First-principles data

## ordered Mg₀.₂₅Zn₀.₅Hg₀.₂₅Se (space group Pmm2), +1% biaxial strain parallel to (001)
DFT-PBE results
a-axis lattice constant: 4.222 angstrom
length of lattice vector b: 8.415 angstrom
lattice parameter c: 5.914 angstrom
calculated density: 5.306 g/cm3
average nearest-neighbor distance ⟨dNN⟩: 2.542 angstrom
shortest Mg nearest-neighbour distance: 2.592 angstrom

## Eu₃Co₆Sn₅ (space group Immm)
PBE+U results
a-axis lattice constant: 4.294 angstrom
length of lattice vector b: 10.48 angstrom
lattice parameter c: 12.55 angstrom

## ordered Sn₀.₅Si₀.₅O₂ (space group Cmmm), +1.5% biaxial strain parallel to (001)
DFT-PBEsol results
a-axis lattice constant: 6.370 angstrom
length of lattice vector b: 6.533 angstrom
lattice parameter c: 2.928 angstrom
calculated density: 5.745 g/cm3
average nearest-neighbor distance ⟨dNN⟩: 1.852 angstrom
shortest Si nearest-neighbour distance: 1.790 angstrom

## PbTiO2S (space group Pmm2), at 9 GPa
DFT-PBEsol results
a-axis lattice constant: 3.826 angstrom
length of lattice vector b: 4.720 angstrom
lattice parameter c: 3.963 angstrom
calculated density: 7.404 g/cm3
average nearest-neighbor distance ⟨dNN⟩: 2.118 angstrom
shortest Ti nearest-neighbour distance: 1.789 angstrom

## TaSi₃C₄ (space group Cm), +1.5% biaxial strain parallel to (100)
DFT-PBE results
a-axis lattice constant: 9.676 angstrom
length of lattice vector b: 2.629 angstrom
lattice parameter c: 7.273 angstrom
calculated density: 5.897 g/cm3
average nearest-neighbor distance ⟨dNN⟩: 1.798 angstrom
shortest Ta nearest-neighbour distance: 2.167 angstrom

## Ag₃PS₃ (space group R3c)
DFT-r2SCAN results
a-axis lattice constant: 10.44 angstrom
lattice parameter c: 9.403 angstrom
calculated density: 5.058 g/cm3
average nearest-neighbor distance ⟨dNN⟩: 2.267 angstrom

## ordered Zr₀.₅Ti₀.₅NbN₂ (space group R3m), -1% biaxial strain parallel to (0001)
DFT-r2SCAN results
a-axis lattice constant: 3.094 angstrom
lattice parameter c: 30.83 angstrom
calculated density: 7.425 g/cm3
average nearest-neighbor distance ⟨dNN⟩: 2.181 angstrom
shortest Zr nearest-neighbour distance: 2.241 angstrom
d_max from Zr to its first coordination shell: 2.258 angstrom

## Ti₂Mo₉Cu (space group C2/m)
DFT-PBEsol results
a-axis lattice constant: 5.350 angstrom
length of lattice vector b: 8.773 angstrom
lattice parameter c: 7.668 angstrom
calculated density: 9.439 g/cm3
average nearest-neighbor distance ⟨dNN⟩: 2.649 angstrom
lattice angle β of the conventional cell: 90.01 deg